Simulation summary

We ran DFT-HSE06 on an As atom (bonded to 2 Ga at 2.52 Å and 2 In at 2.58 to 2.66 Å; 3.0 Å from the defect's centre; 6.8 Å into the In0.5Ga0.5As from the interface) at interstitial H (charge +1; 9.0 Å into the In0.5Ga0.5As from the interface) in a stack of As-terminated In$_{0.5}$Ga$_{0.5}$As(001) capped with Al$_{2}$O$_{3}$ (remark: one small model of the interface; the alloy is an ordered stand-in) and found that its ground-state intrinsic atomic orbital (IAO) charge on the arsenic atom is -0.16 e.